Simulation summary

With rev-vdW-DF2//r2SCAN+rVV10, we obtain for the reaction Ga-O-H* + TiCl4 → Ga-O-TiCl3* + HCl (next cycle's ligand exchange; following O-H* + GaMe3 → O-GaMe2* + CH4 and then O-GaMe2* + H2O → O-GaMe(OH)* + CH4 and then O-GaMe(OH)* + H2O → O-Ga(OH)2* + CH4; the grafted Ga is bonded to one O and one OH of the surface) on (101)-oriented alpha-cristobalite SiO2 with a silanol number of 4.9 OH/nm2 (all single silanols) (1.63 nm² cell) (remark: r2SCAN+rVV10 missed its lab check on barriers; the starting surface has a lower form) a transition-state energy above the adsorbed reactants of 0.64 eV, a transition-state energy relative to the separated reactants of -0.30 eV, an activation barrier for the reverse reaction, starting from the adsorbed products of 0.32 eV and an overall kinetic barrier (largest E_later − E_earlier over all pairs of states, counting desorption) of 0.64 eV.
Calculations on the reaction Si-H* + CoCp2 → Si-C5H5* + CoH(C5H5) (ligand's swap with surface hydrogen) on Si(100)-(2×1), with one H on each dimer atom (1.18 nm² cell) with rev-vdW-DF2//r2SCAN+rVV10 (remark: not checked against measurements; a spin crossing wasn't calculated) yield a transition-state energy relative to the adsorbed state of 1.39 eV, a transition-state energy relative to the separated reactants of 0.82 eV, a reverse barrier relative to an intermediate state of 0.50 eV and an overall kinetic barrier for reaction and desorption (largest cumulative climb between any state and a later one) of 2.89 eV.
With HSE06-D3(BJ)//r2SCAN+rVV10 with a CCSD(T) cluster correction, we obtain for the reaction SnH3* + H* → SnH2* + H2(g) (elimination from an adsorbed fragment; the group's H leaves with the other site's H) at two bonded surface atoms (Ge-SnH3 and Ge-H) on otherwise hydrogen-terminated Ge(110) surface (1.36 nm² cell) (remark: not checked against measurements) a forward activation energy of 1.76 eV and an Ea,rev (from adsorbed products) of 0.43 eV.
Calculations on the reaction H2(g) + Cl* → H* + HCl(g) (exchange with a surface group; the molecule's H atom bonds to the surface group's Cl atom, and the rest of the molecule stays on the surface) at a surface Ga atom on otherwise bare GaP(110) surface (a neighbouring P bears H, 1.25 nm² cell) with r2SCAN+rVV10 (remark: not checked against measurements; the saddle covers only part of the step) yield a barrier height relative to the starting point of the path of 0.89 eV, a transition-state energy relative to the separated reactants of 0.76 eV, a reverse barrier (from the adsorbed state) of 0.90 eV and an overall kinetic barrier (largest E_later − E_earlier over all pairs of states, counting desorption) of 1.24 eV.
With rev-vdW-DF2//r2SCAN+rVV10, we obtain for the etch step (*N)2(*NH)SiF + HCl(g) → (*N)2SiClF···*NH2 (HCl adding across the Si-N back bond (to *NH)) on amorphous Si3N4 with 4.3 NH2 and 4.3 NH per nm² (at the Si that starts bonded to F at 1.61, N at 1.70, N at 1.78 and N at 1.82 Å, 1.16 nm² cell) (remark: r2SCAN+rVV10 missed its lab check on barriers; a barrierless path may exist; a higher saddle may lie on the way; a proton is already shared or passed in the adsorbed state; its edge-sharing tetrahedra may be unusually reactive; one patch of a glass that a learned potential made; one site of one small amorphous model; other bonds change too; the surface is metastable, as it has a lower form) an intrinsic activation barrier (referenced to the adsorbed reactants) of 1.29 eV.
Calculations on the ligand transfer F* + BCl3 → Cl* + BFCl2, which hands Cl to a top Ga atom (originally bonded to 5 F; already with 2 Cl in place of as many F) on fivefold-coordinated site on GaF3(01-12) (2.01 nm² cell) with ωB97M-V//r2SCAN+rVV10 (remark: r2SCAN+rVV10 missed its lab check on barriers; a higher saddle may lie on the way; other bonds change too) yield a ΔE‡ relative to the adsorbed state of 1.94 eV and an overall barrier height with desorption, max(Ej − Ei) for state j after state i of 1.94 eV.
Calculations on the etch step (*N)(*O)2Si(NH2) + HF(g) + HF(g) → (*N)(*O)2SiF + HF(g) + NH3(g) (HF replacing NH2, with a second HF as the proton's relay) on amorphous Si2N2O with 1.7 NH2, 3.4 OH and 3.4 NH per nm² (at the Si that starts bonded to O at 1.63, O at 1.64, N at 1.71 and N at 1.72 Å, whose 1.71 Å bond breaks, 1.18 nm² cell) with RPBE//r2SCAN+rVV10 (remark: r2SCAN+rVV10 missed its lab check on barriers; a higher saddle may lie on the way; its edge-sharing tetrahedra may be unusually reactive; one patch of a glass that a learned potential made; one site of one small amorphous model; the saddle covers only a later part of the step; the surface is metastable, as it has a lower form) yield an intrinsic activation barrier (referenced to the adsorbed reactants) of 0.49 eV, a transition-state energy relative to the separated reactants of -0.52 eV and an overall barrier height (greatest energy of any state above any preceding one, desorption steps included) of 0.52 eV.
Calculations on the ligand transfer O* + COF2 → O-COF* + F*, which hands F to a top In atom (originally bonded to 5 O) on bare bixbyite In2O3(111) (1.78 nm² cell) with rev-vdW-DF2//r2SCAN+rVV10 (remark: not checked against measurements; a barrierless path may exist; a higher saddle may lie on the way; the saddle covers only a later part of the step) yield a ΔE‡ relative to the adsorbed state of 0.04 eV and a transition-state energy relative to the separated reactants of -0.99 eV.
Calculations on the etch step H(g) → H (on its neighbour Si), with the surface's Ge-Si parted (the first reaction of H• near the Ge-Si back bond of (*Si)2(*SiF)GeF) on Si0.5Ge0.5(100) 2×1 with a single F bonded to each dimer atom (near the site: one Si atom starts bonded to Si at 2.35, Ge at 2.39, Ge at 2.40, Ge at 2.40 Å, 1.22 nm² cell) with r2SCAN+rVV10 (remark: this method missed its lab check on barriers; another bond may react more easily; no saddle was found; one random arrangement of the alloy; semilocal DFT tends to lower or remove radicals' barriers) yield a reaction barrier with respect to the path's starting point of 0.00 eV.
With rev-vdW-DF2//r2SCAN+rVV10, we obtain for the ligand transfer O* + PCl3 → O-PCl2* + Cl*, which hands Cl to a top Zr atom (originally bonded to 6 O) on clean (-111) facet of m-ZrO2 (1.33 nm² cell) (remark: not checked against measurements; a higher saddle may lie on the way; a lower path may exist; other bonds change too; the saddle may be that of another motion) an energy barrier referenced to an intermediate of 1.16 eV, a transition-state energy relative to the separated reactants of 0.26 eV, a barrier for the reverse step, starting from an intermediate of 2.92 eV and a max_(i<j) (Ej − Ei) along the reaction path of 1.16 eV.
With r2SCAN+rVV10, we obtain for the ligand transfer F* + AlCl2(CH3) → Cl* + AlFCl(CH3), which hands Cl to a top Al atom (originally bonded to 2 O and 2 F) on non-crystalline Al2O3 with 7.2 F atoms per square nanometre (1.11 nm² cell) (remark: this method missed its lab check on barriers; a higher saddle may lie on the way; one patch of a glass that a learned potential made; the surface is metastable, as it has a lower form) a ΔE‡ relative to the adsorbed state of 0.64 eV, a transition-state energy relative to the separated reactants of -1.31 eV, a reverse activation barrier relative to the adsorbed products of 0.18 eV and an overall barrier height with desorption, max(Ej − Ei) for state j after state i of 1.95 eV.
With ωB97M-V//r2SCAN+rVV10, we obtain for the reaction PH3(g) + CH3* → PH2* + CH4(g) (exchange with a surface group; the molecule's H atom bonds to the surface group's C atom, and the rest of the molecule stays on the surface) at a surface Al atom on otherwise adsorbate-free AlSb(110) surface (a neighbouring Sb bears H, 1.61 nm² cell) (remark: not checked against measurements; the barrier may be largely the molecule's release from another site) a transition-state energy relative to the adsorbed state of 1.51 eV, a transition-state energy relative to the separated reactants of 0.45 eV and an Ea,rev (from adsorbed products) of 1.03 eV.
With r2SCAN+rVV10, we obtain for the ligand transfer F* + SiI(CH3)3 → I* + SiF(CH3)3, which hands I to a top Zn atom (originally bonded to 4 F and 1 O) on fluorinated wurtzite ZnO(10-10), with 11.9 F per nm² (1.34 nm² cell) (remark: this method missed its lab check on barriers; a higher saddle may lie on the way; the surface is metastable, as it has a lower form) a ΔE‡ relative to the adsorbed state of 0.43 eV, a transition-state energy relative to the separated reactants of -0.41 eV and a reverse activation barrier relative to the adsorbed products of 1.50 eV.
With r2SCAN+rVV10, we obtain for the etch step *GaF + F2(g) → *GaF-F + F (on 1 As), where F is shared with Ga (F2 splitting its F-F bond; once the site has reacted with 1 F2) on GaAs(110) (clean surface) (1.35 nm² cell) (remark: not checked against measurements; a barrierless path may exist; a higher saddle may lie on the way; a lower path may exist; the molecule first splits at other atoms; the saddle covers only a later part of the step) an activation barrier with respect to the path's initial configuration of 0.37 eV and a transition-state energy relative to the separated reactants of -5.41 eV.
With r2SCAN+rVV10, we obtain for the reaction O-H* + O-Si(SiCl3)Cl2* → (O)2Si(SiCl3)Cl* + HCl (later ligand exchange; following O-H* + Si2Cl6 → O-Si(SiCl3)Cl2* + HCl; the grafted Si is bonded to one OH of the surface; SiCl3 = trichlorosilyl) on hydroxylated monoclinic HfO2 (-111) with terminal and bridging OH densities of 2.3 and 2.3 nm⁻² respectively (1.31 nm² cell) (remark: this method missed its lab check on barriers; a surface group had already gained or lost an atom, unlike in the equation; the saddle covers only part of the step; the starting fragment isn't quite the equation's) an activation energy Ea of 0.75 eV and an overall kinetic barrier (largest E_later − E_earlier over all pairs of states, counting desorption) of 1.31 eV.